Computed values

We ran r²SCAN+rVV10 on the (001) surface of Ba5Se4S (space group Immm) (ending in half a plane of BaS over BaSe, from the bulk band edges) and found that its ionization potential (IP) is 4.36 eV. When a (10-10)-oriented surface of BaSi4O9 (space group P321, trigonal) (terminated by 2 O, with O beneath, from the bulk band edges) is calculated with r²SCAN, the ionization potential (IP) is 7.87 eV. When a (2 0 1)-oriented surface of Cu2CdSiSe2S2 (space group C2, monoclinic) (S-terminated, with Si beneath, from the bulk band edges) is calculated with HSE06, the ionization potential (IP) is 5.93 eV. We ran HSE06 on the (10-2) surface of La2SiO5 (space group P21/c) (ending in O over O and O, from the bulk band edges) and found that its ionization potential (IP) is 7.39 eV.